Computed values

* F6RhZn in R-3, no. 148: HISS calculated band gap 3.49 eV
* In3LaN6Sc2 in P3m1, no. 156: hybrid DFT (HSE06) calculated band gap 1.58 eV
* BrCl2K in R-3m, no. 166, +4.5% [1-100]/[0001] shear strain: PBEsol0 calculated band gap 4.58 eV
* HfS2Se2Zr in C2/m, no. 12, with the lattice vectors of HfVS2Se2: MS-B86bl calculated band gap 0.00 eV
* CdFr2H4 in I4/mmm, no. 139, +5.4% [001]/[110] shear strain: PBEsol+SOC calculated band gap 1.27 eV
* Ca3S2Te in P-3m1, no. 164, (0001)-plane biaxial strain: -0.75%: DFT (PBEsol) calculated band gap 0.92 eV
* AlBiGaSb in Cc, no. 9: hybrid DFT (HSE06) calculated band gap 0.43 eV
* In2Rh in Fm-3m, no. 225: rSCAN calculated band gap 0.00 eV
* CdSeTeZn in P3m1, no. 156, (0001)-plane biaxial strain: -1.5%: DFT (r2SCAN) calculated band gap 0.61 eV
* Mg2C in Fm-3m, +3% biaxial strain in the (001) plane: r2SCAN+D4 calculated band gap 0.96 eV
* AuY3Zn2 in P-3m1, no. 164: SOGGA calculated band gap 0.00 eV
* IrLi2Sb in F-43m, no. 216: r2SCAN-L calculated band gap 0.00 eV